Computed values

1. aluminium nitride (AlN) (space group No. 194), initially P63/mmc: RPBE energy relative to wurtzite 719.5 meV atom⁻¹
2. beta-gallium mononitride: GFN1-xTB (tight binding) energy relative to wurtzite -10.83 meV atom⁻¹
3. B1 indium mononitride: rSCAN energy relative to wurtzite 178.7 meV atom⁻¹
4. zinc-blende cadmium monosulfide: PET-MAD-S 1.6 (machine-learned potential) energy relative to wurtzite 5.41 meV atom⁻¹
5. δ′-niobium(III) nitride (space group No. 194): GGA-PBE (remark: doubtful: it includes the strain energy of another functional's geometry) energy relative to wurtzite -359.5 meV atom⁻¹